Calculated properties

bare ruthenium(0001) versus amorphous HfO2, OH coverage 6.7 nm⁻², initial uptake of (2,4-dimethylpentadienyl)(ethylcyclopentadienyl)ruthenium with no inhibitor, precursor pressure at the surface 10 Pa; transition-state theory on optB88-vdW//r2SCAN+rVV10 (no better than guessing on published processes) (remark: r2SCAN+rVV10 missed its lab check on sticking probabilities; first steps on ideal surfaces, not a film's selectivity; one patch of a glass that a learned potential made; the limits are for a further step that takes 1 s or no time; this approach missed its lab check on selectivity; uptake on Ru(0001) may be too high); lower bound on log10(r_uptake on Ru(0001) / r_uptake on HfO2) at 150 °C 0.0; upper limit of log10 of the uptake rate on Ru(0001) over that on HfO2 at 150 °C 4.0
H-Si(111) surface with each top Si atom singly terminated, etch step (*Si)3Si• + HBr(g) → (*Si)3SiBr + H(g) (the dangling bond taking Br from HBr), in-plane cell area of 1.15 nm²; RPBE//r2SCAN+rVV10 (remark: not checked against measurements); E_ads of the reactant (negative if bound) -0.08 eV; overall reaction energy (isolated reactants to isolated products) 0.53 eV; relative energy of the adsorbed product state (separated reactants = 0) 0.56 eV; E_des of the gaseous product -0.04 eV
0.50 ML O/W(110) in the (2×1) phase (3-fold hollow sites), reaction aniline → NHPh* + H* (by N-H scission, with the H going to the surface's O), supercell area of 1.13 nm²; RPBE//r2SCAN+rVV10 (remark: not checked against measurements); reaction energy from the separated reactants to the adsorbed products, with the surface annealed 0.74 eV
Ga,F-codoped polar orthorhombic Hf0.5Zr0.5O2 (Pca2₁) with Ga on 6.25% of cation sites and F on 3.12% of anion sites, zero pressure, one Hf15Zr15Ga2O62F2 SQS; DFT-LDA (remark: not checked against measurements); mean optical dielectric constant 5.21